Calculated properties

DFT (PBEsol) gives LiCaGaN₂(010) surface (space group P2₁/c) (6.9 Å thick film) a conduction band minimum below the vacuum level of 2.29 eV.

r2SCAN meta-GGA gives Pb₂CdSe₂Te(112̄0) surface (space group P3̄m1) (8.6 Å thick film) a conduction band minimum below the vacuum level of 3.67 eV.

DFT-LDA predicts that an ultrathin sheet of As₂SSe₂ (space group R3̄m) (layer number N = 1) has a conduction band minimum below the vacuum level of 4.77 eV.

r2SCAN+D4 gives an ultrathin sheet of BiSbSeTe₂ (space group R3̄m) (2L) a conduction band minimum below the vacuum level of 4.55 eV.